Computed values

According to r²SCAN, AsCu2MgSe4 (I-42m) has a reflectance (450 nm) of 30 %, a reflectance (550 nm) of 35 %, a reflectance (633 nm) of 31 % and a reflectance (650 nm) of 30 %.
At the r²SCAN level, Pt2Cu2Ge (R-3m) shows a reflectance (450 nm) of 40 %, a reflectance (550 nm) of 52 %, a reflectance (633 nm) of 61 % and a reflectance (650 nm) of 62 %.
At the r²SCAN level, FeRuTaTi (F-43m) shows a reflectance (450 nm) of 57 %, a reflectance (550 nm) of 59 %, a reflectance (633 nm) of 56 % and a reflectance (650 nm) of 56 %.
According to r²SCAN, Ca2MgZn2 (C2/c) has a reflectance (450 nm) of 73 %, a reflectance (550 nm) of 80 %, a reflectance (633 nm) of 81 % and a reflectance (650 nm) of 81 %.
According to r²SCAN, Ag2InSr2 (P4/mbm) has a reflectance (450 nm) of 50 %, a reflectance (550 nm) of 62 %, a reflectance (633 nm) of 60 % and a reflectance (650 nm) of 59 %.
According to r²SCAN, Ir3La3Si7 (Amm2) has a reflectance (450 nm) of 45 %, a reflectance (550 nm) of 50 %, a reflectance (633 nm) of 55 % and a reflectance (650 nm) of 56 %.
At the r²SCAN level, AuSc3 (Pnma) shows a reflectance (450 nm) of 46 %, a reflectance (550 nm) of 48 %, a reflectance (633 nm) of 54 % and a reflectance (650 nm) of 56 %.
According to r²SCAN, NbPdTi2 (P4/mmm) has a reflectance (450 nm) of 50 %, a reflectance (550 nm) of 62 %, a reflectance (633 nm) of 65 % and a reflectance (650 nm) of 64 %.
At the r²SCAN level, CuNi (P-6m2) shows a reflectance (450 nm) of 60 %, a reflectance (550 nm) of 64 %, a reflectance (633 nm) of 66 % and a reflectance (650 nm) of 66 %.
At the r²SCAN level, Ca3Cu2Ge3 (Cmcm) shows a reflectance (450 nm) of 50 %, a reflectance (550 nm) of 46 %, a reflectance (633 nm) of 47 % and a reflectance (650 nm) of 46 %.
According to r²SCAN, AuBaY (P4/nmm) has a reflectance (450 nm) of 48 %, a reflectance (550 nm) of 45 %, a reflectance (633 nm) of 50 % and a reflectance (650 nm) of 53 %.
According to r²SCAN, AgGaZn6 (Amm2) has a reflectance (450 nm) of 75 %, a reflectance (550 nm) of 89 %, a reflectance (633 nm) of 92 % and a reflectance (650 nm) of 92 %.
According to r²SCAN, ZrAuGaSn (Pmmm) has a reflectance (450 nm) of 58 %, a reflectance (550 nm) of 56 %, a reflectance (633 nm) of 52 % and a reflectance (650 nm) of 52 %.
At the r²SCAN level, AlCo5 (Cmmm) shows a reflectance (450 nm) of 57 %, a reflectance (550 nm) of 60 %, a reflectance (633 nm) of 62 % and a reflectance (650 nm) of 63 %.
At the r2SCAN+rVV10 level, AsInSr (Pnma) shows a reflectance (450 nm) of 44 %, a reflectance (550 nm) of 43 %, a reflectance (633 nm) of 40 % and a reflectance (650 nm) of 39 %.
According to r2SCAN+rVV10, BiCa4NSb (I4mm) has a reflectance (450 nm) of 26 %, a reflectance (550 nm) of 17 %, a reflectance (633 nm) of 11 % and a reflectance (650 nm) of 9 %.